Simulation summary

r2SCAN gives an O atom (bonded to 2 In and 1 Ga at 1.88 to 2.13 Å) in low-density non-crystalline InGaZnO<sub>4</sub> (mass density 5.53 g/cm³) (quenched structure 4, no defects) (remark: such values missed their lab check; a learned potential made the glass) a C_Q (e²qQ/h) of ¹⁷O of 4.65 MHz and an electric-field-gradient (EFG) asymmetry η of 0.57.
r2SCAN+rVV10 predicts that Nb(NtBu)(NEt2)3 adsorbed on α-cristobalite SiO2(101) with 4.9 single silanols per nm² (coverage 0.61 × 10¹⁴ cm⁻², molecular state) (remark: this method missed its lab check; at best metastable, as a reacted form is lower in r2SCAN+rVV10) has a binding energy to the surface (negative if bound) of -1.24 eV.